Relaxed structures from a DFT study of an O vacancy near the interface of amorphous Al2O3 on SnO(001)

They can include metastable forms and reference structures, such as a clean host or a free molecule. Learned potentials proposed many of the starting structures, and made any amorphous part.

A reaction's end (Al50H2O122Sn48), relaxed in HSE06+D3(BJ):
222
Lattice="10.7281 0 0 0 10.7281 0 0 0 28.4067" pbc="T T T"
Sn 7.106 1.938 1.726
Sn 4.552 4.609 1.714
Sn 9.959 4.712 1.701
Sn 7.169 7.348 1.703
Sn 9.712 10.096 1.72
Sn 1.759 2.022 1.761
Sn 1.833 7.448 1.877
Sn 4.308 9.983 1.894
O 8.564 3.341 2.752
O 3.247 6.031 2.823
O 8.62 6.026 2.845
O 5.663 0.562 2.892
O 0.313 0.739 2.873
O 3.201 3.337 2.936
O 5.935 5.928 2.864
O 0.586 6.116 2.934
O 5.72 8.608 2.863
O 8.413 8.71 2.927
O 0.36 8.796 2.868
O 2.977 0.659 2.998
O 8.337 0.678 3.001
O 5.88 3.243 2.967
O 0.506 3.421 2.983
O 3.039 8.683 3.176
Sn 9.783 2.049 4.03
Sn 7.263 4.635 3.986
Sn 9.828 7.392 4.024
Sn 4.451 1.974 4.082
Sn 1.882 4.7 4.055
Sn 4.529 7.265 4.07
Sn 7.061 10.005 4.057
Sn 1.626 10.104 4.114
Sn 1.779 1.943 6.538
Sn 7.141 1.906 6.531
Sn 4.574 4.582 6.533
Sn 9.938 4.62 6.523
Sn 1.833 7.308 6.534
Sn 7.198 7.274 6.529
Sn 4.395 9.946 6.539
Sn 9.756 9.979 6.535
O 5.722 0.544 7.647
O 0.362 0.607 7.639
O 8.57 3.258 7.609
O 3.25 5.942 7.635
O 5.772 8.593 7.631
O 0.401 8.652 7.632
O 3.038 0.577 7.698
O 8.401 0.579 7.727
O 5.887 3.228 7.741
O 0.516 3.289 7.736
O 3.204 3.258 7.655
O 5.936 5.91 7.696
O 8.613 5.943 7.657
O 0.575 5.971 7.7
O 8.456 8.619 7.734
O 3.094 8.62 7.769
Sn 4.465 1.895 8.816
Sn 9.825 1.926 8.8
Sn 1.895 4.615 8.807
Sn 7.262 4.581 8.804
Sn 4.519 7.259 8.81
Sn 9.881 7.288 8.811
Sn 7.077 9.945 8.816
Sn 1.715 9.974 8.813
Sn 9.97 4.466 11.238
Sn 1.802 1.823 11.255
Sn 7.14 1.834 11.315
Sn 4.65 4.527 11.277
Sn 1.933 7.232 11.283
Sn 7.172 7.231 11.297
Sn 4.397 9.892 11.347
Sn 9.752 9.929 11.284
O 3.264 3.166 12.313
O 0.339 0.522 12.353
O 8.606 3.166 12.367
O 0.637 5.876 12.409
O 3.316 5.868 12.377
O 8.682 5.852 12.351
O 0.4 8.544 12.366
O 5.796 8.565 12.431
O 3.02 0.509 12.493
O 5.708 0.508 12.454
O 8.376 0.465 12.484
O 0.563 3.181 12.464
O 5.923 3.189 12.543
O 6.005 5.863 12.474
O 3.099 8.548 12.592
O 8.48 8.499 12.58
Sn 9.926 7.168 13.352
Sn 1.98 4.48 13.511
Sn 4.456 1.866 13.625
Sn 9.864 1.862 13.598
Sn 7.306 4.512 13.606
Sn 1.704 9.925 13.634
Sn 7.072 9.901 13.633
Sn 4.539 7.188 13.662
O 10.499 4.578 15.659
Al 10.42 6.537 15.888
O 1.523 6.276 16.084
O 3.09 8.825 16.434
Al 1.37 4.561 16.581
O 0.115 8.22 16.653
O 8.957 6.089 16.925
Al 1.89 7.741 16.968
O 2.597 3.515 17.056
Al 9.537 4.422 17.133
O 8.907 0.074 17.327
O 0.579 1.653 17.284
O 8.631 3.001 17.586
Al 9.871 9.301 17.62
Al 3.87 9.807 17.602
O 5.801 4.007 17.691
Al 9.714 1.571 17.836
Al 2.197 2.029 17.818
O 3.394 0.727 17.904
O 8.306 8.552 17.919
O 5.661 9.419 17.988
O 0.282 4.739 18.093
Al 7.349 10.211 18.183
Al 6.957 2.963 18.407
Al 8.353 6.872 18.387
O 4.345 6.716 18.486
O 6.728 1.213 18.741
O 1.707 7.141 18.666
O 6.743 6.615 18.867
Al 5.724 5.127 19.024
Al 5.539 7.9 18.967
O 3.044 9.35 19.11
O 10.708 9.488 19.188
Al 0.475 5.963 19.405
O 9.654 1.354 19.58
O 9.432 6.197 19.6
O 2.192 1.972 19.681
Al 3.222 6.201 19.701
Al 3.01 0.303 19.828
O 7.044 4.055 19.834
Al 1.588 8.6 19.949
O 7.808 10.115 19.95
O 1.877 5.064 20.213
Al 9.605 10.36 20.299
O 4.541 5.161 20.419
Al 6.427 0.734 20.504
O 4.557 0.599 20.659
O 5.711 8.407 20.678
Al 2.099 3.348 20.803
O 0.514 7.342 20.789
O 2.99 7.403 21.029
Al 10.005 2.117 21.091
O 1.879 10.027 21.091
Al 9.276 6.696 21.377
O 6.268 2.248 21.467
Al 7.364 8.889 21.498
O 0.586 3.122 21.611
Al 7.218 3.872 21.605
O 10.072 0.471 21.801
O 3.56 3.179 21.786
O 8.843 3.178 21.835
O 7.796 5.709 21.933
Al 4.485 7.949 21.89
Al 4.619 1.809 21.969
Al 1.441 6.446 22.074
O 6.904 10.604 22.065
Al 4.31 4.855 22.212
O 10.531 5.617 22.324
O 4.96 6.494 22.707
Al 2.095 9.474 22.738
Al 10.091 3.949 22.933
O 2.596 5.291 22.893
O 3.856 9.223 22.949
O 5.941 4.288 23.015
Al 6.684 6.34 23.146
O 6.865 8.222 23.089
O 1.51 7.84 23.244
H 9.416 8.162 23.331
Al 10.493 0.588 23.534
O 4.381 1.081 23.548
Al 7.365 0.597 23.572
H 9.659 7.666 23.837
O 1.342 10.604 23.824
O 10.475 2.307 23.907
O 7.278 2.253 24.112
O 8.934 10.679 24.083
Al 4.659 9.971 24.343
O 9.107 4.411 24.353
Al 2.638 4.814 24.622
Al 5.834 3.33 24.666
O 3.961 3.652 24.658
O 7.109 6.614 24.844
O 6.405 10.387 24.796
Al 1.462 7.432 24.948
Al 6.913 8.425 24.89
Al 3.712 1.817 25.085
O 1.056 4.285 25.189
O 5.121 8.404 25.26
Al 8.37 2.978 25.405
O 2.894 6.417 25.411
Al 0.47 2.534 25.549
O 10.7 6.693 25.51
O 3.582 10.603 25.608
O 2.07 1.816 25.681
Al 10.08 5.01 25.717
O 1.416 8.902 25.81
Al 1.663 10.717 25.789
O 10.666 0.571 25.927
O 5.276 2.019 25.875
O 6.961 4.011 25.882
Al 9.068 10.584 25.869
O 8.46 8.848 26.013
Al 7.048 5.694 26.34
Al 4.315 7.197 26.302
Al 6.303 0.724 26.401
O 8.005 1.16 26.405
O 9.836 3.3 26.438
Al 9.589 7.544 26.678
O 8.756 5.969 26.848
O 5.54 6.216 26.999
O 3.407 8.23 27.428
Al 3.866 9.983 27.363
Al 1.586 8.688 27.601
O 5.501 10.499 27.565
O 2.122 10.403 27.674
O 10.667 8.153 27.89

A reaction's end (Al50H2O122Sn48), relaxed in HSE06+D3(BJ):
222
Lattice="10.7281 0 0 0 10.7281 0 0 0 28.4067" pbc="T T T"
Sn 1.774 2.038 1.749
Sn 7.119 1.953 1.716
Sn 4.566 4.627 1.702
Sn 9.973 4.727 1.687
Sn 7.182 7.364 1.691
Sn 9.727 10.109 1.708
Sn 1.848 7.465 1.868
Sn 4.322 10 1.891
O 8.577 3.354 2.74
O 3.261 6.05 2.81
O 8.634 6.039 2.833
O 5.676 0.578 2.885
O 0.327 0.753 2.859
O 3.215 3.356 2.925
O 5.949 5.944 2.856
O 0.601 6.132 2.92
O 5.733 8.625 2.854
O 8.427 8.723 2.917
O 0.375 8.81 2.858
O 2.99 0.677 2.989
O 8.351 0.69 2.988
O 5.894 3.258 2.956
O 0.52 3.436 2.973
O 3.053 8.702 3.167
Sn 9.797 2.064 4.018
Sn 7.277 4.649 3.975
Sn 1.895 4.717 4.044
Sn 9.841 7.405 4.013
Sn 7.077 10.02 4.048
Sn 4.465 1.993 4.073
Sn 4.543 7.28 4.061
Sn 1.638 10.122 4.104
Sn 7.154 1.921 6.524
Sn 1.792 1.961 6.531
Sn 4.585 4.6 6.526
Sn 9.949 4.635 6.516
Sn 1.844 7.326 6.526
Sn 7.208 7.29 6.522
Sn 4.407 9.964 6.532
Sn 9.768 9.995 6.528
O 0.375 0.624 7.63
O 5.735 0.56 7.64
O 3.216 3.277 7.649
O 8.582 3.272 7.603
O 3.26 5.961 7.627
O 8.623 5.957 7.65
O 5.782 8.609 7.624
O 0.412 8.669 7.626
O 3.051 0.596 7.691
O 8.415 0.593 7.721
O 5.899 3.244 7.732
O 0.528 3.305 7.729
O 5.946 5.927 7.69
O 0.585 5.988 7.691
O 8.466 8.634 7.727
O 3.105 8.639 7.761
Sn 4.478 1.913 8.809
Sn 9.838 1.942 8.794
Sn 1.905 4.633 8.801
Sn 7.273 4.597 8.797
Sn 4.529 7.277 8.804
Sn 9.891 7.303 8.804
Sn 1.727 9.992 8.807
Sn 7.089 9.961 8.809
Sn 9.976 4.484 11.235
Sn 1.815 1.837 11.253
Sn 7.154 1.847 11.309
Sn 4.658 4.545 11.269
Sn 7.178 7.248 11.294
Sn 1.933 7.254 11.283
Sn 4.405 9.91 11.345
Sn 9.763 9.943 11.285
O 0.353 0.538 12.349
O 3.273 3.187 12.313
O 8.685 5.867 12.348
O 5.722 0.524 12.446
O 8.617 3.181 12.364
O 0.639 5.894 12.409
O 3.317 5.885 12.372
O 0.404 8.56 12.376
O 5.8 8.58 12.427
O 3.033 0.528 12.496
O 8.389 0.48 12.483
O 0.576 3.198 12.455
O 5.934 3.205 12.528
O 6.007 5.88 12.467
O 8.484 8.513 12.578
O 3.104 8.566 12.591
Sn 9.927 7.182 13.359
Sn 1.987 4.499 13.495
Sn 4.471 1.884 13.624
Sn 9.876 1.878 13.596
Sn 7.311 4.527 13.599
Sn 1.715 9.943 13.64
Sn 7.08 9.917 13.63
Sn 4.544 7.205 13.659
O 10.474 4.559 15.613
Al 10.397 6.52 15.897
O 1.499 6.26 16.08
O 3.066 8.794 16.434
Al 1.373 4.517 16.492
O 0.082 8.195 16.698
O 2.555 3.405 16.938
O 8.953 6.038 16.937
Al 1.861 7.721 16.978
Al 9.544 4.365 17.108
O 8.852 0.007 17.347
O 0.533 1.545 17.321
O 8.616 2.96 17.58
Al 3.839 9.755 17.625
O 5.777 3.967 17.728
Al 9.835 9.258 17.694
Al 2.158 1.968 17.793
O 3.374 0.683 17.915
Al 9.663 1.502 17.863
O 0.322 4.657 18.028
O 8.291 8.474 18.002
O 5.637 9.375 18.009
Al 7.313 10.168 18.215
Al 6.948 2.92 18.419
Al 8.347 6.781 18.423
O 4.318 6.74 18.502
O 6.69 1.179 18.75
O 1.669 7.115 18.673
O 6.73 6.549 18.901
Al 5.554 7.863 18.999
Al 5.73 5.065 19.073
O 2.964 9.32 19.114
Al 0.498 5.866 19.345
O 10.646 9.465 19.267
O 9.55 1.323 19.605
O 9.441 5.947 19.557
O 2.161 1.948 19.67
Al 3.212 6.196 19.705
Al 2.963 0.272 19.83
O 7.037 3.993 19.866
Al 1.498 8.577 19.961
O 7.73 10.075 19.973
O 1.897 5.023 20.165
O 4.536 5.166 20.441
Al 6.372 0.708 20.507
Al 9.581 10.344 20.469
O 4.506 0.583 20.672
O 5.691 8.4 20.708
Al 2.099 3.328 20.785
O 0.418 7.248 20.779
H 8.302 7.652 20.826
Al 10.012 2.17 21.039
O 2.927 7.367 21.054
O 1.847 9.988 21.109
Al 9.291 6.373 21.314
O 6.23 2.218 21.487
Al 7.381 8.97 21.492
O 0.568 3.191 21.568
Al 7.192 3.798 21.647
H 9.159 9.287 21.701
O 10.224 0.621 21.811
O 3.541 3.176 21.794
O 8.835 3.142 21.877
Al 4.434 7.937 21.878
Al 4.58 1.791 21.985
O 7.802 5.584 21.969
Al 1.413 6.445 22.091
O 6.828 10.612 22.099
Al 4.301 4.859 22.234
O 10.525 5.568 22.392
O 4.995 6.515 22.704
Al 2.074 9.481 22.76
O 2.591 5.304 22.914
Al 10.09 3.893 22.986
O 5.902 4.267 23.034
O 3.838 9.21 22.957
Al 6.719 6.331 23.141
O 7.114 8.169 23.058
O 1.444 7.855 23.238
Al 10.541 0.653 23.531
Al 7.371 0.628 23.57
O 4.35 1.074 23.567
O 10.574 2.354 23.944
O 1.365 10.624 23.86
O 8.964 0.03 24.066
O 7.267 2.275 24.132
Al 4.655 9.983 24.341
O 9.095 4.384 24.39
Al 5.818 3.338 24.692
O 3.944 3.655 24.692
Al 2.628 4.827 24.652
O 7.1 6.604 24.845
O 6.42 10.389 24.783
Al 1.431 7.444 24.944
Al 6.959 8.425 24.854
Al 3.704 1.818 25.113
O 5.154 8.399 25.2
O 1.063 4.312 25.275
O 2.884 6.449 25.399
Al 8.349 2.98 25.46
O 10.66 6.709 25.465
Al 0.483 2.551 25.619
O 3.589 10.597 25.629
O 2.081 1.823 25.746
Al 10.068 5.019 25.737
O 1.407 8.908 25.818
Al 9.082 10.608 25.849
Al 1.665 10.722 25.816
O 5.275 2.011 25.885
O 6.939 4.016 25.92
O 10.674 0.593 25.963
O 8.487 8.864 25.968
Al 4.325 7.221 26.271
Al 6.307 0.712 26.395
O 8.005 1.17 26.405
Al 7.038 5.705 26.352
O 9.825 3.308 26.48
Al 9.591 7.555 26.658
O 8.748 5.986 26.857
O 5.531 6.238 26.998
O 3.422 8.239 27.411
Al 3.872 9.989 27.384
Al 1.594 8.678 27.605
O 5.518 10.483 27.563
O 2.123 10.396 27.694
O 10.674 8.135 27.883

A reaction's end (Al50O122Sn48), relaxed in HSE06+D3(BJ):
220
Lattice="10.7281 0 0 0 10.7281 0 0 0 28.4067" pbc="T T T"
Sn 7.103 1.925 1.723
Sn 4.55 4.596 1.711
Sn 9.957 4.697 1.696
Sn 7.165 7.335 1.7
Sn 9.707 10.082 1.716
Sn 1.758 2.008 1.756
Sn 1.828 7.431 1.869
Sn 4.305 9.969 1.891
O 8.562 3.326 2.748
O 3.244 6.015 2.818
O 8.617 6.012 2.839
O 5.66 0.548 2.888
O 0.31 0.723 2.866
O 3.2 3.322 2.932
O 5.932 5.915 2.863
O 0.583 6.099 2.931
O 5.716 8.595 2.861
O 8.408 8.695 2.923
O 0.355 8.779 2.862
O 2.974 0.645 2.995
O 8.334 0.663 2.996
O 5.879 3.229 2.964
O 0.505 3.405 2.979
O 3.034 8.668 3.169
Sn 9.782 2.034 4.025
Sn 7.261 4.62 3.982
Sn 9.825 7.377 4.019
Sn 4.449 1.96 4.078
Sn 1.88 4.685 4.051
Sn 4.524 7.251 4.066
Sn 7.058 9.991 4.054
Sn 1.622 10.088 4.108
Sn 1.776 1.928 6.532
Sn 7.138 1.893 6.526
Sn 4.572 4.57 6.528
Sn 9.935 4.605 6.518
Sn 1.831 7.294 6.528
Sn 7.196 7.261 6.524
Sn 4.392 9.934 6.533
Sn 9.753 9.964 6.529
O 5.719 0.532 7.642
O 0.359 0.592 7.633
O 3.201 3.245 7.648
O 8.567 3.244 7.605
O 3.248 5.929 7.63
O 0.399 8.637 7.626
O 5.769 8.582 7.625
O 3.035 0.564 7.693
O 8.399 0.565 7.721
O 5.884 3.216 7.737
O 0.513 3.273 7.731
O 5.934 5.899 7.691
O 8.611 5.929 7.651
O 0.573 5.956 7.694
O 8.453 8.605 7.729
O 3.092 8.607 7.762
Sn 4.462 1.883 8.81
Sn 9.822 1.912 8.795
Sn 1.892 4.601 8.802
Sn 7.26 4.569 8.799
Sn 4.517 7.247 8.805
Sn 9.879 7.273 8.805
Sn 7.075 9.933 8.81
Sn 1.712 9.96 8.807
Sn 1.798 1.813 11.249
Sn 9.967 4.456 11.234
Sn 7.137 1.825 11.309
Sn 4.647 4.518 11.271
Sn 1.931 7.22 11.276
Sn 7.172 7.222 11.292
Sn 4.396 9.883 11.339
Sn 9.749 9.917 11.278
O 0.335 0.51 12.349
O 3.259 3.156 12.305
O 8.681 5.841 12.348
O 5.705 0.5 12.448
O 8.602 3.156 12.362
O 0.636 5.864 12.404
O 3.315 5.859 12.373
O 0.4 8.532 12.36
O 5.796 8.557 12.424
O 3.016 0.5 12.486
O 8.373 0.455 12.477
O 0.559 3.169 12.46
O 5.919 3.181 12.537
O 6.003 5.855 12.469
O 3.099 8.539 12.583
O 8.48 8.489 12.576
Sn 9.926 7.158 13.348
Sn 1.977 4.469 13.507
Sn 4.452 1.857 13.618
Sn 9.86 1.85 13.592
Sn 7.302 4.503 13.602
Sn 1.703 9.915 13.626
Sn 7.069 9.892 13.627
Sn 4.538 7.179 13.655
O 10.504 4.576 15.658
Al 10.426 6.535 15.885
O 1.529 6.274 16.077
O 3.103 8.827 16.437
Al 1.375 4.562 16.582
O 0.123 8.218 16.648
O 8.961 6.088 16.923
Al 1.9 7.74 16.961
O 2.605 3.519 17.058
Al 9.54 4.421 17.131
O 8.918 0.071 17.336
O 0.589 1.657 17.272
O 8.635 2.999 17.584
Al 9.882 9.296 17.62
Al 3.885 9.806 17.607
O 5.806 3.996 17.699
Al 9.725 1.574 17.827
Al 2.206 2.031 17.815
O 3.402 0.727 17.906
O 8.318 8.547 17.924
O 5.677 9.418 18.001
O 0.284 4.744 18.091
Al 7.368 10.202 18.204
Al 6.964 2.955 18.417
Al 8.359 6.866 18.388
O 4.356 6.716 18.489
O 1.72 7.143 18.657
O 6.747 1.202 18.765
O 6.752 6.61 18.872
Al 5.73 5.121 19.029
Al 5.55 7.897 18.978
O 3.063 9.351 19.115
O 10.726 9.492 19.182
Al 0.48 5.97 19.404
O 9.678 1.372 19.573
O 9.433 6.197 19.607
O 2.195 1.975 19.679
Al 3.228 6.203 19.7
Al 3.015 0.306 19.827
O 7.045 4.046 19.842
Al 1.608 8.597 19.947
O 7.852 10.098 19.969
O 1.883 5.066 20.205
Al 9.641 10.389 20.284
O 4.545 5.163 20.423
Al 6.427 0.731 20.522
O 4.558 0.604 20.666
O 5.73 8.409 20.687
Al 2.099 3.354 20.798
O 0.528 7.339 20.773
O 2.999 7.412 21.025
Al 10.008 2.133 21.09
O 1.88 10.035 21.084
Al 9.26 6.69 21.391
O 6.266 2.245 21.483
Al 7.391 8.884 21.522
O 0.584 3.142 21.606
Al 7.211 3.87 21.615
O 10.081 0.484 21.796
O 3.555 3.187 21.788
O 8.84 3.179 21.838
O 7.78 5.695 21.936
Al 4.489 7.958 21.891
Al 4.612 1.817 21.975
Al 1.429 6.457 22.075
O 6.907 10.598 22.069
Al 4.304 4.864 22.216
O 10.52 5.63 22.335
O 4.958 6.502 22.712
Al 2.088 9.488 22.734
Al 10.084 3.955 22.937
O 2.588 5.305 22.891
O 3.848 9.229 22.95
O 5.926 4.288 23.024
O 6.876 8.22 23.102
Al 6.68 6.341 23.154
O 1.477 7.862 23.23
Al 10.489 0.599 23.533
Al 7.356 0.605 23.575
O 4.367 1.089 23.552
O 1.34 10.62 23.821
O 10.478 2.319 23.902
O 7.264 2.259 24.119
O 8.929 10.691 24.078
O 9.084 4.41 24.348
Al 4.646 9.98 24.346
Al 2.621 4.828 24.621
Al 5.818 3.338 24.672
O 3.943 3.663 24.665
O 6.392 10.395 24.797
O 7.096 6.616 24.852
Al 1.425 7.447 24.931
Al 6.901 8.43 24.895
Al 3.697 1.828 25.089
O 1.037 4.303 25.186
O 5.108 8.412 25.26
Al 8.353 2.985 25.411
O 2.864 6.436 25.404
Al 0.458 2.548 25.549
O 10.651 6.716 25.458
O 3.568 10.613 25.611
O 2.057 1.829 25.689
Al 10.056 5.026 25.702
Al 1.65 -0.001 25.79
O 1.399 8.913 25.802
O 10.654 0.582 25.924
O 5.26 2.027 25.878
O 6.945 4.016 25.891
Al 9.057 10.593 25.863
O 8.45 8.856 25.995
Al 7.029 5.698 26.348
Al 4.293 7.205 26.295
Al 6.289 0.731 26.401
O 7.992 1.165 26.407
O 9.822 3.312 26.435
Al 9.572 7.55 26.655
O 8.742 5.975 26.847
O 5.515 6.22 26.995
O 3.39 8.237 27.425
Al 3.851 9.989 27.365
Al 1.571 8.691 27.59
O 5.487 10.505 27.565
O 2.105 10.406 27.673
O 10.656 8.143 27.872
